Computed values

Within DFT (PBEsol), MnFe4Pt3Co4 [Pmmm] (remark: doubtful: it relaxed to a cell whose proportions differ from the given one's by over 8%) is found to have an isotropic aggregate VP of 5.180 km/s, a speed of sound (shear waves, polycrystal) of 2.775 km/s and a θD^el of 400.6 K.
Within PET-OMat-S (machine-learned potential), CsPCl6 [F-43m] is found to have an isotropic aggregate VP of 1.737 km/s, a speed of sound (shear waves, polycrystal) of 0.818 km/s and a θD^el of 83.01 K.
Within DFT (PBEsol), La2NiS4 [Fmmm] is found to have an isotropic aggregate VP of 5.190 km/s, a speed of sound (shear waves, polycrystal) of 2.739 km/s and a θD^el of 334.2 K.
Within MACE-MPA-0 (machine-learned potential), LiZrPdTl [P-43m] is found to have an isotropic aggregate VP of 3.542 km/s, a speed of sound (shear waves, polycrystal) of 1.784 km/s and a θD^el of 227.4 K.
Within PET-OMAD-S (machine-learned potential), simple cubic silicon is found to have an isotropic aggregate VP of 7.171 km/s, a speed of sound (shear waves, polycrystal) of 3.649 km/s and a θD^el of 485.1 K. Experimentally, Si (Fd-3m) has a longitudinal speed of sound of 8.43 km/s (approximate) and a transverse speed of sound of 5.84 km/s (approximate). Experimentally, Si (diamond, Fd-3m) has a Debye temperature of 645 K (300 K).
Within DFT (PBEsol), MoCo5 [Cmmm] is found to have an isotropic aggregate VP of 6.468 km/s, a speed of sound (shear waves, polycrystal) of 3.596 km/s and a θD^el of 537.9 K.
CoAg7 [Fm-3m] (same cell size and shape as CoPd7) was studied in hybrid DFT (HSE06) (remark: doubtful), where its isotropic aggregate VP equals 5.023 km/s, its speed of sound (shear waves, polycrystal) equals 2.360 km/s and its θD^el equals 322.3 K.
Fe2In [P-3m1] was studied in DFT (r2SCAN), where its isotropic aggregate VP equals 4.885 km/s, its speed of sound (shear waves, polycrystal) equals 2.539 km/s and its θD^el equals 345.4 K.
Within DFT (r2SCAN), Al5P3As2 [C2] is found to have an isotropic aggregate VP of 7.175 km/s, a speed of sound (shear waves, polycrystal) of 4.104 km/s and a θD^el of 489.1 K.
Within DFT (LDA), ZrPdPb [F-43m] (same cell size and shape as TiPdPb) is found to have an isotropic aggregate VP of 4.927 km/s, a speed of sound (shear waves, polycrystal) of 2.416 km/s and a θD^el of 300.0 K.
Within PET-MAD-S 1.6 (machine-learned potential), KHgBr3 [Pm-3m] is found to have an isotropic aggregate VP of 3.037 km/s, a speed of sound (shear waves, polycrystal) of 1.560 km/s and a θD^el of 160.5 K.
Within DFT (PBEsol), TiFe4In [F-43m] (remark: doubtful) is found to have an isotropic aggregate VP of 5.934 km/s, a speed of sound (shear waves, polycrystal) of 3.234 km/s and a θD^el of 459.4 K.
Hf3GaC [Pm-3m] was studied in PET-OMat-S (machine-learned potential), where its isotropic aggregate VP equals 4.487 km/s, its speed of sound (shear waves, polycrystal) equals 2.412 km/s and its θD^el equals 308.1 K.
NdCuO3 [Pm-3m] was studied in SevenNet-0 (machine-learned potential), where its isotropic aggregate VP equals 6.304 km/s, its speed of sound (shear waves, polycrystal) equals 3.305 km/s and its θD^el equals 490.8 K.
Ga2Al2PSb3 [P1] (ordered, space group P1, 42% unlike pairs) was studied in PET-OMAD-S+D3(BJ) (machine-learned potential), where its isotropic aggregate VP equals 4.555 km/s, its speed of sound (shear waves, polycrystal) equals 2.477 km/s and its θD^el equals 279.4 K.
Within SevenNet-0 (machine-learned potential), Lu2ScO2 [I4/mmm] (same cell size and shape as Lu2BiO2) is found to have an isotropic aggregate VP of 2.850 km/s, a speed of sound (shear waves, polycrystal) of 1.701 km/s and a θD^el of 207.9 K.
Ni3Fe [I4/mmm] was studied in DFT (PBEsol), where its isotropic aggregate VP equals 6.367 km/s, its speed of sound (shear waves, polycrystal) equals 3.445 km/s and its θD^el equals 521.1 K. As measured, Ni3Fe (phase not stated) has a Debye temperature of 400 K (calorimetric, approximate value, specific heat).
LaPtSn [F-43m] was studied in MACE-MPA-0 (machine-learned potential), where its isotropic aggregate VP equals 3.402 km/s, its speed of sound (shear waves, polycrystal) equals 1.552 km/s and its θD^el equals 171.5 K.
Cr4AgZnS8 [F-43m] was studied in PET-OMat-S (machine-learned potential), where its isotropic aggregate VP equals 5.511 km/s, its speed of sound (shear waves, polycrystal) equals 2.800 km/s and its θD^el equals 354.0 K.
VIn4 [Im-3m] was studied in MACE-MPA-0 (machine-learned potential), where its isotropic aggregate VP equals 3.750 km/s, its speed of sound (shear waves, polycrystal) equals 2.147 km/s and its θD^el equals 242.7 K.
Cu6SnO8 [Fm-3m] was studied in MACE-MPA-0 (machine-learned potential), where its isotropic aggregate VP equals 5.689 km/s, its speed of sound (shear waves, polycrystal) equals 2.458 km/s and its θD^el equals 348.1 K.
Within DFT (PBEsol), Ti6RhPd [Pm-3] (same cell size and shape as V6RhPd) is found to have an isotropic aggregate VP of 6.689 km/s, a speed of sound (shear waves, polycrystal) of 2.680 km/s and a θD^el of 381.9 K.
RuAgP [F-43m] was studied in PET-OMat-S (machine-learned potential), where its isotropic aggregate VP equals 4.892 km/s, its speed of sound (shear waves, polycrystal) equals 2.113 km/s and its θD^el equals 283.8 K.
Within PET-OMat-S (machine-learned potential), face-centered cubic iridium is found to have an isotropic aggregate VP of 5.311 km/s, a speed of sound (shear waves, polycrystal) of 3.122 km/s and a θD^el of 422.3 K. Measurements on it find a longitudinal speed of sound of 5.38 km/s (298 K), a transverse speed of sound of 3050 m/s (fcc) and a Debye temperature of 425 K (A1).
Within PET-MAD-S 1.6 (machine-learned potential), Al3GaN3P [Cm] is found to have an isotropic aggregate VP of 8.700 km/s, a speed of sound (shear waves, polycrystal) of 4.920 km/s and a θD^el of 699.0 K.
Within PET-MAD-S 1.6 (machine-learned potential), RbBaHgBi [F-43m] is found to have an isotropic aggregate VP of 2.437 km/s, a speed of sound (shear waves, polycrystal) of 1.408 km/s and a θD^el of 136.6 K.
SrCo3O4 [Cmmm] was studied in DFT (PBEsol), where its isotropic aggregate VP equals 5.171 km/s, its speed of sound (shear waves, polycrystal) equals 2.664 km/s and its θD^el equals 381.3 K.
Within DFT (LDA), Ba3SiO [Pm-3m] is found to have an isotropic aggregate VP of 4.087 km/s, a speed of sound (shear waves, polycrystal) of 2.358 km/s and a θD^el of 253.7 K.
Within DFT (PBEsol), Zr6FeIn5 [Immm] is found to have an isotropic aggregate VP of 4.572 km/s, a speed of sound (shear waves, polycrystal) of 2.403 km/s and a θD^el of 292.9 K.
Within CHGNet 0.3.0 (machine-learned potential), perovskite-type LaRh3B is found to have an isotropic aggregate VP of 4.312 km/s, a speed of sound (shear waves, polycrystal) of 1.412 km/s and a θD^el of 190.7 K.
TiReCo4 [F-43m] was studied in MACE-MPA-0 (machine-learned potential), where its isotropic aggregate VP equals 5.682 km/s, its speed of sound (shear waves, polycrystal) equals 3.008 km/s and its θD^el equals 436.5 K.
Zr3Ni [Pm-3n] was studied in EAM (force field), where its isotropic aggregate VP equals 4.478 km/s, its speed of sound (shear waves, polycrystal) equals 1.957 km/s and its θD^el equals 243.2 K.